DFT results

[r2SCAN meta-GGA] YbAs in Fm-3m: reflectance (450 nm) = 28 %, reflectance (550 nm) = 29 %, reflectance (633 nm) = 29 %, reflectance (650 nm) = 30 %